Crystal, Space group, Functional, Result
Tl2YNpCl8, P2/m, r2SCAN+U, magnitude of the Np spin magnetic moment with spin-orbit coupling 3.55 μB; net μ_spin (SOC) 3.88 μB per formula unit
MnIBr, P2_1/c, r2SCAN+U+rVV10, magnitude of the Mn spin magnetic moment with spin-orbit coupling 4.56 μB
NaCrHfO4, Imma, r2SCAN+U, magnitude of the Cr spin magnetic moment with spin-orbit coupling 2.49 μB
BiCrSe3, P2_1/m, r2SCAN+rVV10, magnitude of the Cr spin magnetic moment with spin-orbit coupling 3.02 μB; net μ_spin (SOC) 2.98 μB per formula unit
La3WO7, P2_1/m, r2SCAN+U, magnitude of the W spin magnetic moment with spin-orbit coupling 0.40 μB
VMoPt2, P4/mmm, r2SCAN, magnitude of the V spin magnetic moment with spin-orbit coupling 1.10 μB; magnitude of the Mo spin magnetic moment with spin-orbit coupling 0.59 μB; net μ_spin (SOC) 0.43 μB per formula unit
Pu2ClF4, R-3m, r2SCAN+U, magnitude of the Pu spin magnetic moment with spin-orbit coupling 4.68 μB; net μ_spin (SOC) 10.71 μB per formula unit
Ba2CoPtN, P4/mmm, r2SCAN, magnitude of the Co spin magnetic moment with spin-orbit coupling 1.40 μB
LiCeNp2Se4, P2/m, r2SCAN, magnitude of the Ce spin magnetic moment with spin-orbit coupling 1.09 μB; net μ_spin (SOC) 9.44 μB per formula unit
CsCoPuCl6, C2, r2SCAN+U, magnitude of the Co spin magnetic moment with spin-orbit coupling 2.69 μB; magnitude of the Pu spin magnetic moment with spin-orbit coupling 4.55 μB; net μ_spin (SOC) 1.86 μB per formula unit
Rh2Pt9Au, P4/mmm, r2SCAN, magnitude of the Rh spin magnetic moment with spin-orbit coupling 0.77 μB; net μ_spin (SOC) 3.89 μB per formula unit
SrU2S6, P-31m, r2SCAN+rVV10, magnitude of the U spin magnetic moment with spin-orbit coupling 1.08 μB
Tl3Mn2PaSe6, C2/m, r2SCAN+rVV10, magnitude of the Mn spin magnetic moment with spin-orbit coupling 4.38 μB
Li3PuSe3, R-3, r2SCAN, magnitude of the Pu spin magnetic moment with spin-orbit coupling 4.65 μB
schafarzikite (FeSb2O4), -, r2SCAN+U, magnitude of the Fe spin magnetic moment with spin-orbit coupling 3.46 μB
Rb2Cr2SnSe6, C2/m, r2SCAN+rVV10, magnitude of the Cr spin magnetic moment with spin-orbit coupling 2.90 μB